Simulation summary

## Li₅Cd₄ (P3̄m1)
DFT-r2SCAN results
ρ_ph(300 K) in the ab plane: 10.99 μΩ·cm
e-ph resistivity at 300 K (I ∥ c): 16.62 μΩ·cm
electron-phonon mass enhancement parameter λ: 0.465
electronic mean free path at T = 300 K: 9.639 nm

## CaZnGe (P63/mmc)
HSEsol results
DOS within ~0.2 eV of E_F: 0.118 states/eV per atom

## VTiSiC₃ (P3m1), under +2.4% shear between [112̄0] and [11̄00]
WC results
DOS within ~0.2 eV of E_F: 0.432 states/eV per atom
energy difference ΔE with respect to the unstrained lattice: 2.066 meV atom⁻¹
shear stress: 2.393 GPa

## Hg₃SeTe₂ (I4̄m2), -2.25% [100] uniaxial strain, lateral dimensions fixed
DFT-PBEsol results
calculated E_gap: 0.00 eV

## InGaSbAs (P3m1)
DFT-PBEsol results
calculated E_gap: 0.00 eV

## CaLaZnTaO₆ (Cm)
DFT-PBEsol results
remark: doubtful
m_h* (harmonic average over directions): 0.707 m_0

## Zr₃Co₆Al₂In (Immm)
DFT (LDA) results
remark: doubtful: it includes the strain energy of another functional's geometry
formation energy per atom: -0.48 eV per atom

## orthorhombic Cu₂GeSe₃, (001) plane strained biaxially by -1%
PET-MAD-S 1.6 (machine-learned potential) results
softest optical mode frequency at q = 0 (negative if unstable): 54.54 cm⁻¹

## In3Al2P3Sb2 (R3m), on the lattice of In3Al2As3Sb2
DFT-HSE06 results
calculated E_gap: 0.00 eV

## MgCdSSe (P3m1), under an applied pressure of 3 GPa
HSE06@PBE results
calculated E_gap: 2.84 eV

## Na2Ca2AsP (P-4m2)
r²SCANh results
calculated E_gap: 2.49 eV

## LaYO₂H₂ (P4̄m2), 1/1 superlattice
SevenNet-0 (machine-learned potential) results
isotropic shear modulus μ (Hill approximation): 53.52 GPa
Hill-averaged Young's modulus: 139.9 GPa
Voigt-Reuss-Hill Poisson ratio ν_VRH: 0.308
longitudinal wave speed c_L in a polycrystal: 6.037 km/s
isotropic aggregate V_S: 3.183 km/s
Debye temperature from elastic constants: 442.6 K

## RbLiBr₂ (R3̄m)
DFT-PBEsol results
calculated E_gap: 4.08 eV

## FeGa₂Al₆ (P6̄2m)
HISS results
net magnetic moment μ: 0.06 μ_B/atom

## LaTi₂Si₂C (P4/mmm)
DFT (LDA) results
remark: without LO-TO splitting
ω_max(Γ): 621 cm⁻¹

## PbSiO₄ (I4̄)
DFT-HSE06 results
mean atomic volume: 18.6 Å^3/atom

## Nb₂SiP (P4mm)
DFT-r2SCAN results
mean atomic volume: 15.8 Å^3/atom

## La₄TeSe₃At₄ (Cm)
DFT (LDA) results
mean atomic volume: 38.1 Å^3/atom

## SrCaGe₂Se₄ (P2/m), (001) plane strained biaxially by -2.4%
WC results
energy difference ΔE with respect to the unstrained lattice: 8.026 meV atom⁻¹
direction-averaged in-plane stress σ_ip (positive for tension): -2.188 GPa

## MgSO4 (I-4), -0.5% uniaxial strain along [001]
HSE06+BSE results
exciton binding energy (lowest direct state): 2.021 eV
RI at 589 nm (incl. excitons): 1.495
experiment: unstrained MgSO4 (orthorhombic): refractive index = 1.56 (at 589 nm, 298 K)

## LaGaSe₂ (P2₁)
B1WC results
calculated E_gap: 1.28 eV

## Mo₅PtAl₂ (P4̄m2)
DFT-r2SCAN results
DOS within ~0.2 eV of E_F: 0.699 states/eV per atom

## Ti₂TaWC₄ (P2/m)
PET-OMat-S (machine-learned potential) results
remark: without LO-TO splitting
ω_max(Γ): 714 cm⁻¹

## Bi₆O₈S (R3̄)
DFT-r2SCAN results
⟨ε_∞⟩: 6.213
directionally averaged long-wavelength refractive index: 2.493

## CaCu (Pm3̄m)
PET-OMat-S (machine-learned potential) results
remark: without LO-TO splitting
ω_max(Γ): 157 cm⁻¹

## NiPdP (P6̄2m)
DFT-HSE06 results
mean atomic volume: 12.7 Å^3/atom

## CdMg₂S₂Se (Imm2)
DFT-PBEsol results
remark: without LO-TO splitting
ω_max(Γ): 337 cm⁻¹

## Ga₄BrCl₃ (Cm)
r²SCAN+D3(BJ) results
remark: doubtful: it relaxed to a cell whose proportions differ from the given one's by over 8%
formation energy per atom: -0.87 eV per atom

## MgZn₃S₃Se (Amm2)
DFT (LDA) results
mean atomic volume: 20.4 Å^3/atom

## MgPd₂Cu (Fm3̄m)
DFT-PBEsol results
formation energy per atom: -0.46 eV per atom

## SiSSe (Ima2), +2% biaxial (010) strain at constant perpendicular cell length
HSE06+D3 results
calculated E_gap: 3.56 eV

## CaAl₂O₄ (P2₁/m)
M05 results
calculated E_gap: 7.98 eV